Calculations on ruthenium thermal ALD on the Ru(0001) surface by alternating Ru(CHD)(CO)₃ and (CH₃)₂NNH₂ pulses (doses: 10 Pa for 2 s then 100 Pa for 10 s, with 5 s purges, chd: 1,3-cyclohexadiene) with a mean-field microkinetic model on r2SCAN+rVV10//rev-vdW-DF2 (worse than guessing on published processes) (remark: this model missed its lab check; the model has no sink for the precursor's carbon, so any that stays limits growth; no growth of Ru, with solid C favoured; that may be false, as this functional puts deposition too far uphill; not yet steady) yield a net Ru growth per cycle (100 °C) of 0.089 atoms/nm².
Calculations on thermal ALD of RuSi on Ru/Si-terminated CsCl-type RuSi(110) from Ru(acac)3, then Si2H6 (doses: 10 Pa for 2 s then 100 Pa for 10 s, with 5 s purges, acac: acetylacetonate) with a mean-field microkinetic model on RPBE//rev-vdW-DF2 (worse than guessing on published processes) (remark: this model missed its lab check; the model has no sink for the precursor's carbon, so any that stays limits growth; saturation is unsure, as dense layers rebuild the surface; no growth of RuSi; that may be false, as this functional puts deposition too far uphill) yield a net Ru growth per cycle (100 °C) of 0.00 atoms/nm², a net Si growth per cycle (100 °C) of 0.00 atoms/nm², a net Ru growth per cycle (200 °C) of 0.00 atoms/nm², a net Si growth per cycle (200 °C) of 0.00 atoms/nm², a net Ru growth per cycle (300 °C) of 0.00 atoms/nm² and a net Si growth per cycle (300 °C) of 0.00 atoms/nm².